{"compound": "CdPt3O6", "space_group": "#65", "method": "DD-RSH-CAM with spin-orbit coupling", "calculated excess of the least direct gap over the band gap by DD-RSH-CAM [eV]": 0.05}
{"compound": "Li3CuMgBeAl4Se2S8", "space_group": "#1", "method": "r²SCAN", "volume [Å³/atom]": 19.8}
{"compound": "Sc3Co11B4", "space_group": "#191", "system": "(0001) surface plane", "method": "r²SCAN", "remark": "on the Co side of (0001), next to Co", "energy of NH3's fragments side by side in r2SCAN [eV]": -1.28}
{"compound": "Cs3Li2GeAsP2", "space_group": "C222", "method": "rev-vdW-DF2", "volume [Å³/atom]": 27.6}
{"compound": "KIn3Ta3WO12", "space_group": "#166", "method": "r²SCAN", "magnetic moment [μB/atom]": 0.00}
{"compound": "Ba8Bi3AsSe2", "space_group": "P21/m", "method": "r²SCAN", "volume [Å³/atom]": 42.4}
{"compound": "TlDyS2", "space_group": "#166", "system": "(0001) surface plane", "method": "r²SCAN+rVV10", "surface energy [J/m2]": 0.33}
{"compound": "ZnMnTeO6", "space_group": "#163", "method": "r²SCAN+U", "calculated band gap [eV]": 2.53}
{"compound": "LiBiO2(OH)2", "space_group": "#14", "system": "(11-1) surface plane", "method": "r²SCAN+D4", "surface energy [J/m2]": 0.85}
{"compound": "Se9S2", "space_group": "#5", "method": "HSE", "magnetic moment [μB/atom]": 0.00}
{"compound": "Lu4Hf2C5", "space_group": "#164", "system": "dilute O dopant", "method": "r²SCAN", "heat of solution of O on C's site [eV]": -7.84, "heat of solution of O on C's site at saturation [eV]": -1.23, "change of volume by one atom of O on C's site [Å³]": -4.2}
{"compound": "GdSc22CrTe12Se24", "space_group": "#25", "system": "(010) surface plane", "method": "r²SCAN+rVV10", "surface energy [J/m2]": 0.51}
{"compound": "ZnGeN2", "space_group": "P-4m2", "method": "HSE", "calculated least direct gap [eV]": 2.51, "density [g/cm³]": 6.11, "experiment": "ZnGeN2 (Pna21): band gap = 3.2 eV"}
{"compound": "ordered ZnGa2GeAs0.8P3.2", "space_group": "#82", "method": "r²SCAN", "magnetic moment [μB/atom]": 0.00}
{"compound": "LaTiN2", "space_group": "#129", "system": "(102) surface plane", "method": "GGA-PBEsol", "work function [eV]": 3.62}
{"compound": "LiLa2FeO6", "space_group": "#148", "method": "r²SCAN+rVV10", "volume [Å³/atom]": 11.1}
{"compound": "Ni2PdPt2", "space_group": "#166", "method": "r²SCAN", "shear modulus [GPa]": 88, "Young's modulus [GPa]": 231}
{"compound": "V6N7", "space_group": "P-6m2", "method": "r²SCAN", "shear modulus [GPa]": 239, "Young's modulus [GPa]": 582}
{"compound": "lithium zirconium nitride (Li2ZrN2)", "space_group": "#186", "method": "r²SCAN", "volume [Å³/atom]": 10.4}
{"compound": "Ba2PtH4", "space_group": "#57", "method": "r²SCAN", "volume [Å³/atom]": 18.4}
{"compound": "Mg12C15H16Cl24", "space_group": "#143", "method": "r²SCAN", "calculated band gap [eV]": 2.20}
{"compound": "barium aluminum tantalate (Ba2AlTaO6)", "space_group": "#225", "system": "start: r²SCAN", "method": "GW (G0W0@r²SCAN)", "calculated band gap [eV]": 5.71}
{"compound": "V6O13", "space_group": "C2/m", "system": "(001) surface", "method": "r²SCAN", "surface energy [J/m2]": 0.40}
{"compound": "Sc8C2N3", "space_group": "C2/m", "method": "r²SCAN", "volume [Å³/atom]": 15.1}
{"compound": "Lu2FeCo5B2", "space_group": "#127", "method": "r²SCAN", "magnetic moment [μB/atom]": 0.50}
{"compound": "Mg2WO5", "space_group": "#63", "method": "HSE", "calculated band gap [eV]": 3.91}
{"compound": "CaInN", "space_group": "P63mc", "system": "(10-10) surface, another cut", "method": "r²SCAN", "remark": "may be polar", "surface energy [J/m2]": 1.16}
{"compound": "Li6BiTaO8", "space_group": "#3", "method": "HSE", "calculated band gap [eV]": 4.15}
{"compound": "L12 FePd3", "space_group": "#221", "method": "r²SCAN", "density [g/cm³]": 10.81, "energy above competing phases [meV/atom]": 2, "cohesive energy [eV/atom]": 4.39, "states at Fermi level [per eV per atom]": 0.46}
{"compound": "TiSiSb", "space_group": "#129", "method": "r²SCAN", "magnetic moment [μB/atom]": 0.00}
{"compound": "CsKYSc8Zr5N16", "space_group": "P2/m", "method": "r²SCAN", "magnetic moment [μB/atom]": 0.00}
{"compound": "Y8Bi5Sn3Te24", "space_group": "#8", "method": "r²SCAN+rVV10", "volume [Å³/atom]": 34.3}